Hf4GaS8 (space group F-43m), lattice parameters set to Ti4GaS8 values; PET-OMat-S (machine-learned potential); longitudinal speed of sound in a polycrystal 4.539 km/s; transverse speed of sound in a polycrystal 2.092 km/s; elastic Debye temperature 261.4 K
ErAuAg4 (space group F-43m); PET-OMat-S (machine-learned potential) (remark: not the ground state); longitudinal speed of sound in a polycrystal 3.106 km/s; transverse speed of sound in a polycrystal 1.304 km/s; elastic Debye temperature 163.1 K